DFT results

formula & symmetry & system & theory & remark & result \\
\hline
reconstruction of clean monoclinic HfO$_{2}$(001) in which 2 Cl were then put in place of O at 5.7 per nm² & - & recoil ejection of HfCl from the surface, E$_{recoil}$ = 10.42 eV applied to HfCl as a whole along the outward surface normal, 2 Hf-O and 3 Hf-Cl surface bonds, Hf 2.26 Å below the topmost atom, 1.06 nm² cell, 0 K, single trajectory, desorbing fragment = kicked atoms and any ligands dragged along, minus those lost & r2SCAN molecular dynamics & may be off, as the trajectory didn't conserve energy well & force pulling the departing fragment back (at 344.74 fs) 2.67 eV/Å; force pulling the departing fragment back (at 553.18 fs) -0.09 eV/Å; force pulling the departing fragment back (at 734.17 fs) 0.59 eV/Å; force pulling the departing fragment back (at 863.11 fs) -1.17 eV/Å; force pulling the departing fragment back (at 960.09 fs) 3.11 eV/Å \\
wurtzite GaN & P63mc & Mn on Ga's site next to Sn on Ga's site, charge 0, spin 5/2, about C1 symmetry, nucleus: Ga with 4 N at 1.90 to 1.96 Å, 3.17 Å from the atom with the most spin, mean of 2 alike & DD-PBE0 on HSE06 geometries & the isotropic part lacks core polarization & isotropic ⁶⁹Ga hyperfine coupling a 9.74 MHz; axial ⁶⁹Ga hyperfine coupling b (A∥ = a + 2b) 0.63 MHz \\